formula; space group; case; theory; remark; result; expt.
BaCdPt2Ga; I-4m2; -; OFR2; -; volume per atom 22 A^3/atom; -
AuCo₃Ca₂; R3̄m; +2% biaxial strain in the (10-10) plane; HSE06; -; "electronic DOS in a window of about ±0.2 eV centered on the Fermi energy 0.252 states/eV per atom; DOS spin polarization near EF 5.10 %; maximum local spin moment 1.929 μB; E(ε) − E(0) 5.490 meV/atom; mean biaxial stress (tension positive) 2.152 GPa"; -
Pt₂SnHfSe₈; P2/m; -1.2% uniaxial strain along [100]; HSE06+D3(BJ); -; "calculated minimum vertical band gap 0.973 eV; E(ε) − E(0) 1.014 meV/atom; stress along the uniaxial loading direction (positive for tension) -1.241 GPa"; -
Ag₃CuTi₂; P6̄m2; -1.5% biaxial strain in the (11-20) plane; LDA (VWN); -; calculated band-gap energy 0.0 eV; -
ordered IrPTe₀.₂₅S₀.₇₅; R3; -; PBEsol; -; "mean clamped-ion dielectric constant 15.64; directionally averaged long-wavelength refractive index 3.955"; -
Al₄Co₄TiTa; Cmmm; -; LDA; -; magnetic moment per atom 0.5 μ_B/atom; -
ordered NbS₁.₇₅Se₀.₂₅; Cm; -; rVV10; -; volume per atom 21 A^3/atom; -
AlMn₂Mo; Fm3̄m; -3% biaxial strain in the (001) plane; rVV10; -; magnetic moment per atom 0.3 μ_B/atom; -
C; Fd-3m; +3.38% shear strain between [001] and [110]; HSE06; without LO-TO splitting; highest phonon wavenumber at q = 0 (without LO–TO splitting) 1415 cm^-1; unstrained C (diamond, Fd-3m): highest zone-centre phonon 1332 cm⁻¹ (single crystal, T2g, Raman)
Ge7Si; Cm; -; HSE06; -; volume per atom 23 A^3/atom; -
zinc(II) iodide; P3̄m1; -; rVV10; -; lowest zone-center optical phonon frequency (negative if imaginary) 48.49 cm^-1; -
Zn₆Ru₂Cd₃Ca; R3m; -; r²SCAN; -; volume per atom 17 A^3/atom; -
InGeAsS; P3m1; -; CAM-B3LYP; -; calculated minimum vertical band gap 3.486 eV; -
ordered Zn₀.₂Hg₀.₈Se₀.₄Te₀.₆; I4̄m2; -; r²SCAN; -; lowest zone-center optical phonon frequency (negative if imaginary) 12.84 cm^-1; -
Lu₂La₄O₉; P3̄m1; -; r²SCAN+D3(BJ)-ATM; -; enthalpy of formation -3.7 eV per atom; -
Rb2P3N3; Fmmm; -; PBEsol; -; maximum zone-centre vibrational frequency of the computational cell 1371 cm^-1; -
V₂GaYO₈; I4̄; -; r²SCAN+D3(BJ)-ATM; -; hole effective mass (harmonic mean over directions) 1.809 m₀; -
MAX-phase AlTi₂N; -; +0.5% biaxial strain in the (0001) plane; PBEsol; -; "electronic DOS in a window of about ±0.2 eV centered on the Fermi energy 0.464 states/eV per atom; E(ε) − E(0) 0.638 meV/atom; mean biaxial stress (tension positive) 1.690 GPa"; -
AlCsTe₂; Ama2; -; PBEsol; -; "lowest zone-center optical phonon frequency (negative if imaginary) 20.49 cm^-1; mean clamped-ion dielectric constant 4.504; directionally averaged long-wavelength refractive index 2.122"; -
NaBi2; Fd-3m; -; WC; -; volume per atom 34 A^3/atom; -
ordered In₀.₂₅Ga₀.₇₅S; Pm; -; PBEsol; -; "ρ 4.524 g cm⁻³; b-axis lattice constant 3.703 angstrom; cell angle beta (conventional cell) 91.06 deg; mean bond length at the In site for 4-fold coordination 2.551 angstrom"; -
HfTiGe2C4; P3m1; -; PET-MAD-S 1.6+D3(BJ) (machine-learned potential); without LO-TO splitting; highest phonon wavenumber at q = 0 (without LO–TO splitting) 750 cm^-1; -
InZn₃Zr₄; P4/mmm; on the lattice of Zr4Au3In; r²SCAN; -; electron-phonon resistivity at 300 K 41 micro-ohm cm; -
AgCuBa₂O₈; P1; -; LDA; -; enthalpy of formation -1.4 eV per atom; -
AgYTe2; R3m; -; r²SCAN+rVV10; -; calculated band-gap energy 0.8 eV; -
InHCl; I4/mmm; at 6 GPa; HISS; -; calculated band-gap energy 2.8 eV; -
Ti3Mo3PtAl; R3; -; PBEsol; -; "electronic DOS in a window of about ±0.2 eV centered on the Fermi energy 0.952 states/eV per atom; shear modulus (VRH average) 97.85 GPa; polycrystalline Young's modulus (Hill) 252.7 GPa; elastic stiffness constant C11 327.4 GPa; elastic stiffness constant C12 134.9 GPa; elastic stiffness constant C13 145.0 GPa"; -
MoVN; P31m; -; r²SCAN; -; "ρ 7.890 g cm⁻³; avg. NN distance rNN 2.008 angstrom; a 5.022 angstrom; c 4.651 angstrom; average distance from the V site to its 3 nearest neighbors 1.984 angstrom"; -
HgCa₂F₆; Immm; +1.2% biaxial strain in the (001) plane; r²SCAN; -; "lowest zone-center optical phonon frequency (negative if imaginary) 92.88 cm^-1; mean clamped-ion dielectric constant 2.518; directionally averaged long-wavelength refractive index 1.587"; -
silver indium disulfide; Pmn2₁; -; LDA; doubtful: it includes the strain energy of another functional's geometry; enthalpy of formation -0.4 eV per atom; -
ZnScMg₂; P4mm; -; r²SCAN; -; enthalpy of formation -0.1 eV per atom; -
Pd₄YMg; F4̄3m; -; PBEsol; without LO-TO splitting; highest phonon wavenumber at q = 0 (without LO–TO splitting) 299 cm^-1; -